Computed values

With DFT-r2SCAN, we obtain for stannite-type copper iron tin selenide ((001) in-plane biaxial strain of +1.5%, no out-of-plane cell relaxation) a calculated band-gap energy of 0.00 eV. In the lab, Cu2FeSnSe4 (stannite, I-42m) shows a band gap of 1.1 eV (sputtered and selenized film).